compound & system & functional & remark & φ (uncoated substrate) [eV] \\
\hline
clean Pt(111) & ordered monolayer of the carboxylic acid C13H10O2 (R-COOH → RCOO* + ½ H2, R = biphenyl-4-yl), packing density 4.28 molecules/nm², 2 per supercell & optB88-vdW on rev-vdW-DF2 geometries & not checked against measurements; noisy by about 0.05 eV & 5.98 \\
clean Ir(111) & ordered monolayer of the alkyne C20H38 (R-C≡CH → RCC* + ½ H2, R = octadecyl), packing density 3.93 molecules/nm², 1 per supercell & rev-vdW-DF2 & not checked against measurements & 5.78 \\
clean Al(111) & ordered monolayer of the thiol C2H6S (R-SH → RS* + ½ H2, R = ethyl), packing density 4.15 molecules/nm², 2 per supercell & rev-vdW-DF2 & not checked against measurements & 4.23 \\
clean Nb(110) & ordered monolayer of the phosphonic acid C8H19O3P (R-PO(OH)2 → RPO3H* + ½ H2, R = octyl), packing density 4.34 molecules/nm², 1 per supercell & optB88-vdW on rev-vdW-DF2 geometries & not checked against measurements; noisy by about 0.05 eV & 4.71 \\